DFT results

compound & case & method & remark & reaction energy of ligand uptake [eV] \\
\hline
amorphous HfO2 with 6.7 F per nm² & reaction Hf(acac)3* + F* + Sn(acac)2(g) → Hf(acac)4* + SnF(acac)(g) at a top Hf atom (originally bonded to 5 F and 1 O), 1.19 nm² cell & RPBE//r2SCAN+rVV10 & not checked against measurements; a state may be metastable; crowded by its periodic images; one patch of a glass that a learned potential made; the surface is metastable, as it has a lower form & 1.07 \\
amorphous HfF4 & reaction Hf* + F* + Al(CH3)3(g) → Hf(CH3)* + AlF(CH3)2(g) at a top Hf atom (originally bonded to 6 F), lateral cell area of 1.39 nm² & HSE06-D3(BJ)//r2SCAN+rVV10 & not checked against measurements; one site of one small amorphous model & 0.18 \\
fluorinated alpha-Al2O3(0001), 10.2 F/nm² & reaction Al(acac)2* + F* + Sn(acac)2(g) → Al(acac)3* + SnF(acac)(g) at a top Al atom (originally bonded to 3 F and 3 O), reconstructed surface, 1.37 nm² cell & HSE06-D3(BJ)//r2SCAN+rVV10 & not checked against measurements; a state may be metastable; crowded by its periodic images; the starting site has a lower form; the surface has many rebuilt forms, and lower ones may exist & -0.07 \\
α-AlF3(11-20) & reaction Al* + F* + HCl(g) → AlCl* + HF(g) at a top Al atom (originally bonded to 5 F), 1.39 nm² cell & ωB97M-V//r2SCAN+rVV10 & not checked against measurements & 0.24 \\
(100) crystal plane of beta-phase ZrF4, as a surface & reaction Zr(CH3)2* + F* + Al(CH3)3(g) → Zr(CH3)3* + AlF(CH3)2(g) at a top Zr atom (originally bonded to 6 F), lateral cell area of 1.54 nm² & ωB97M-V//r2SCAN+rVV10 & not checked against measurements & 0.95 \\
fluorinated m-ZrO2(-111) with 18.0 F/nm² & reaction Zr(OCH3)* + F* + Si(CH3)3(OCH3)(g) → Zr(OCH3)2* + SiF(CH3)3(g) at a top Zr atom (originally bonded to already come out onto the surface, 6.4 Å from its site, and has 6 F), reconstructed surface, 1.33 nm² cell & HSE06-D3(BJ)//r2SCAN+rVV10 & not checked against measurements; includes a rearrangement of the surface; the surface has many rebuilt forms, and lower ones may exist; the surface is metastable, as it has a lower form & -0.56 \\
fluorinated bixbyite In2O3(111), with 3.4 F per nm² & reaction In(OCH3)2* + F* + CH3OH(g) → In(OCH3)3* + HF(g) at a top In atom (originally bonded to 3 O and 3 F), 1.78 nm² cell & r2SCAN+rVV10 & not checked against measurements & 0.19 \\